Calculated properties

| compound | space group | functional | density of states at the Fermi level [per eV per atom] |
|---|---|---|---|
| intermetallic TiIrPdAl | #216 | r²SCAN | 0.58 |
| intermetallic LaNi3Ga4 | #123 | r²SCAN | 0.58 |
| intermetallic LaTi2Ga4 | #139 | r²SCAN | 0.57 |
| Zr3CSbN | P-3m1 | r²SCAN | 0.52 |
| intermetallic Mg5Rh2Pt | #55 | r²SCAN | 0.43 |
| manganese nickel arsenide (Mn2Ni3As) | #166 | r²SCAN | 0.33 |
| calcium lanthanum antimonide (CaLa3Sb4) | #221 | r2SCAN+rVV10 | 0.60 |
| intermetallic Cu4Au4In | #87 | r²SCAN | 0.22 |
| intermetallic ZrRh4Zn3 | #166 | r²SCAN | 0.43 |
| intermetallic Y3RhPt2Zn3 | #189 | r²SCAN | 0.58 |
| palladium tantalum sulfide (PdTa3S6) | #193 | r²SCAN | 0.60 |
| intermetallic Y3Mg3Pd2Pt | #189 | r²SCAN | 0.76 |
| Mg14NiCu | Amm2 | r²SCAN | 0.33 |
| Co3W(PO4)6 | #1 | r2SCAN+U | 0.18 |
| Ti3NbGa | P21/m | r²SCAN | 0.89 |
| intermetallic ScPd4Au4 | #139 | r²SCAN | 0.33 |
| intermetallic La3Ag4Ga2 | #12 | r²SCAN | 0.83 |
| PuRuSi | Pnma | r²SCAN | 0.64 |
| Hf2Au | I4/mmm | r²SCAN | 0.28 |
| yttrium scandium silicide (Y3ScSi2) | #71 | r²SCAN | 0.59 |
| Ca6O5F | C2/m | r²SCAN | 0.18 |
| lanthanum vanadium arsenide (LaVAs3) | #57 | r²SCAN | 0.36 |
| bismuth scandium selenide (BiScSe) | #129 | r2SCAN+rVV10 | 0.46 |
| titanium aluminum nitride (Ti3AlN) | #12 | r²SCAN | 0.43 |
| rubidium silver chloride (RbAg4Cl7) | #71 | r2SCAN+rVV10 | 0.38 |
| intermetallic Ca4AgAu3 | #139 | r²SCAN | 0.71 |
| intermetallic Mg2Ag5Zn5 | #12 | r²SCAN | 0.23 |
| lanthanum iridium oxide (LaIrO5) | #2 | r²SCAN | 0.15 |
| TiNb5 | C2/m | r²SCAN | 1.56 |
| hafnium nitride (Hf6N) | #162 | r²SCAN | 0.66 |
| intermetallic Mg3Rh3In | #166 | r²SCAN | 0.29 |
| NiPdGe2 | Pmn21 | r²SCAN | 0.28 |